Calculated properties

* Sb3 Te2 (R-3m, No. 166), (01-12) slab: r2SCAN+rVV10 work function φ 4.29 eV
* Al2 Ca1 S4 (Fddd, No. 70): r2SCAN shear elastic modulus 27 GPa, Young's modulus (Y) 68 GPa
* Pd20 Sb7 (R-3, No. 148): r2SCAN+rVV10 shear elastic modulus 33 GPa, Young's modulus (Y) 92 GPa
* I1 O1 Sm1 (P4/nmm, No. 129): HSE06+D3 (remark: 4f levels left out) calculated band gap 4.56 eV